Simulation summary

CaGa$_{4}$La (#71)
functional: r2SCAN
average net Bader charge per Ca atom: 1.41 e
average net Bader charge per La atom: 1.49 e
average net Bader charge per Ga atom: -0.72 e

AsB$_{2}$Mg$_{2}$Rh$_{5}$ (#127)
functional: r2SCAN
average net Bader charge per Mg atom: 1.64 e
average net Bader charge per Rh atom: -0.62 e
average net Bader charge per B atom: -0.06 e
average net Bader charge per As atom: -0.08 e